Computed values

The v_H defect in KB21H18 (space group C2) (4c site (0.24, 0.78, 0.23)) was studied in r2SCAN with HSE06 band edges, where its N_unpaired (q = +1) equals 0.00, its N_unpaired (q = 0) equals 1 and its N_unpaired (q = -1) equals 0.00.